We ran DFT-r2SCAN on an O atom (bonded to 2 Ga; 3.35 Å from the defect) at an O vacancy holding one H (charge +1; as H on metal; the missing O was bonded to 3 Ga and 1 Zn; nearest metals Ga at 2.1 Å, Zn at 2.2 Å, Ga at 2.4 Å, Ga at 2.5 Å and Ga at 3.1 Å) in low-density non-crystalline InGaZnO4 (mass density 5.53 g/cm³) (remark: such values missed their lab check; a learned potential made the glass; the structure isn't a minimum in HSE06) and found that its ¹⁷O quadrupole coupling C_Q (eQV_zz/h) is 5.08 MHz and its asymmetry parameter of the nuclear quadrupole interaction is 0.86.